RuSbTe4 (space group Pca21) was studied in r2SCAN+rVV10, where its calculated band-gap energy equals 0.00 eV. When Ca3N2 (α, anti-bixbyite, Ia-3) is measured, the band gap is 1.55 eV. Within r2SCAN, rhombohedral tricalcium dinitride (space group R-3c, no. 167) is found to have a calculated band-gap energy of 1.22 eV.